Q: What does HSE06 on r2SCAN geometries give for an In atom (neighbours O at 2.05, 2.09, 2.13 and 2.14 Å; nearest metal Ga at 3.24 Å; 2.21 Å from the defect) at an O vacancy (charge +1; the missing O was bonded to 1 In and 2 Ga; nearest metals Ga at 1.9 Å, In at 2.2 Å, Ga at 2.6 Å, Zn at 3.2 Å and Zn at 3.3 Å) in InGaZnO₄ in a low-density amorphous state at 4.75 g/cm³ (remark: not checked against measurements; a learned potential made the glass; this method's Ga and In couplings were 30 to 70% too small in two measured radicals; the isotropic part lacks core polarization; this form is never the stable one in HSE06)?
A: The ¹¹⁵In Fermi contact hyperfine coupling is 1021 MHz, the ¹¹⁵In HFCC (smallest-magnitude principal component) is 983 MHz, the ¹¹⁵In A-tensor principal value (middle by absolute value) is 985 MHz and the principal value of A(¹¹⁵In) with the largest magnitude is 1096 MHz.